{"formula": "GaAgTe2", "sg": "I-42d, No. 122", "xc": "r2SCAN", "Voigt–Reuss–Hill shear modulus [GPa]": 17.87, "Young's modulus (Voigt–Reuss–Hill average) [GPa]": 47.48, "elastic modulus C11 [GPa]": 62.69, "elastic modulus C12 [GPa]": 37.90, "elastic modulus C13 [GPa]": 39.14}
{"formula": "SnMgN2", "sg": "R3m, No. 160", "xc": "PBE", "remark": "without LO-TO splitting", "maximum zone-center phonon frequency (no LO-TO splitting) [cm⁻¹]": 647}